Formula  Case  Functional  Remark  Result
amorphous SiO2 with 4.1 OH per nm²  band of the Si-O stretch of OH bonded to Si (mixed with the motion of the slab's own bonds; the higher in wavenumber of 2 such; one mode per cell) at the reacting site before the step O-H* + SiPh(OMe)3 → O-SiPh(OMe)2* + MeOH, 1.5 nm² cell  r²SCAN+rVV10  one small patch, and a learned potential made the glass  average length of the bonds undergoing the stretching vibration 1.620 Å; interatomic force constant along the bond axis, from the Cartesian Hessian 28.6 eV/Å²; contrib. of named motion to band 66 %
dimerized Si(100)-(2×1) slab with one Si–NH₂ and one Si–H bond per dimer (all Si–NH₂ on the same side of the row)  band of the antisymmetric N-H stretch of NH2 bonded to Si (the lower in wavenumber of 2 such; one mode per cell) at the reacting site after the step N-H* + MoO2Cl2 → N-MoO2Cl* + HCl, 1.2 nm² supercell  rev-vdW-DF2  the product may have lower forms  average length of the bonds undergoing the stretching vibration 1.025 Å